Simulation summary

At the PBE0-D3(BJ)//ωB97X-D3(BJ) level, ion-pair production in the gas phase (e + NbO<sub>2</sub>Cl → NbO<sub>2</sub>⁺ + Cl⁻ + e) (remark: not checked against measurements) shows a thermochemical threshold energy at 0 K of 9.04 eV. According to B2GP-PLYP-D3(BJ)//ωB97X-D3(BJ), the gas-phase dissociative electron attachment e⁻ + InMe2(OCH2CF3) → InMe2⁻ + OCH2CF3 (remark: not checked against measurements) has a thermochemical threshold energy at 0 K of 2.52 eV. At the CCSD(T)//ωB97X-D3(BJ) level, electron-attachment-induced dissociation of gaseous SnH into H⁻ and a neutral tin atom (remark: not checked against measurements; an atom's spin-orbit lowering may be too small) shows a thermochemical threshold energy at 0 K of 1.79 eV. At the r2SCAN-D4//ωB97X-D3(BJ) level, dissociative electron ionisation of an isolated VO<sub>2</sub> molecule into VO⁺, atomic oxygen and 2 outgoing electrons (remark: not checked against measurements) shows a thermochemical threshold energy at 0 K of 13.41 eV. According to ωB97M-V//ωB97X-D3(BJ), dissociative electron ionisation of an isolated RhCl(CO)<sub>3</sub> molecule into Rh(CO)<sub>3</sub>⁺, atomic chlorine and 2 outgoing electrons (remark: not checked against measurements) has a thermochemical threshold energy at 0 K of 10.98 eV. At the CCSD(T)//ωB97X-D3(BJ) level, the reaction Si(SiH<sub>3</sub>)Cl(g) + e⁻ → SiCl(g) + SiH<sub>3</sub>⁻(g) (remark: not checked against measurements) shows a thermochemical threshold energy at 0 K of 1.04 eV. At the ωB97M-V//ωB97X-D3(BJ) level, the gas-phase dissociative electron attachment e⁻ + GaH2(SMe) → GaH(SMe) + H⁻ (remark: not checked against measurements) shows a thermochemical threshold energy at 0 K of 2.61 eV. According to r2SCAN-D4//ωB97X-D3(BJ), the gas-phase dissociative ionization e⁻ + SnBr → Sn⁺ + Br + 2 e⁻ (remark: not checked against measurements) has a thermochemical threshold energy at 0 K of 10.73 eV. According to PBE0-D3(BJ)//ωB97X-D3(BJ), the gas-phase dissociative electron attachment e⁻ + nPrSH → C2H5⁻ + CH2SH (parent molecule: 1-propanethiol) (remark: not checked against measurements) has a thermochemical threshold energy at 0 K of 3.74 eV. At the ωB97M-V//ωB97X-D3(BJ) level, the gas-phase dissociative electron attachment e⁻ + TaO2 → TaO⁻ + O (remark: not checked against measurements) shows a thermochemical threshold energy at 0 K of 5.72 eV. According to r2SCAN-D4//ωB97X-D3(BJ), the dissociative attachment process e + RuCl₂(CO)₃ → Cl + RuCl(CO)₃⁻ in the gas phase (remark: not checked against measurements) has a thermochemical threshold energy at 0 K of 0.19 eV. According to ωB97M-V//ωB97X-D3(BJ), the gas-phase dissociative electron attachment e⁻ + Zr(NH2)2(NMe2) → Zr(NH2)(NMe2) + NH2⁻ (remark: not checked against measurements; a ground state's spin is unsure; spin-contaminated) has a thermochemical threshold energy at 0 K of 3.82 eV.